DFT results

According to AM05, orthorhombic WMoRuNi intermetallic (Pmmm, No. 47) has an E_form of -0.01 eV/atom.
According to r²SCAN, tetragonal Rh2AuAl intermetallic (P4/mmm, No. 123) has an E_form of -0.39 eV/atom.
According to MACE-MPA-0 (machine-learned potential), monoclinic calcium palladium oxide (CaPdO3) (C2/m, No. 12) has an E_form of -1.49 eV/atom.
At the OFR2 level, orthorhombic mercury tin bismuth arsenide (HgSnBiAs) (I212121, No. 24) shows an E_form of 0.08 eV/atom.
At the HSE level, cubic francium cadmium chloride (FrCdCl3) (Pm-3m, No. 221) shows an E_form of -1.60 eV/atom.
According to r²SCAN, tetragonal calcium hafnium phosphide (CaHfP) (P4/nmm, No. 129) has an E_form of -0.97 eV/atom.
At the vdW-DF2 level, KRbGa2F6 (P1) shows an E_form of -2.79 eV/atom.
According to SevenNet-l3i5 (machine-learned potential), hexagonal tantalum molybdenum carbide (TaMo2C3) (P-6m2, No. 187) has an E_form of -0.18 eV/atom.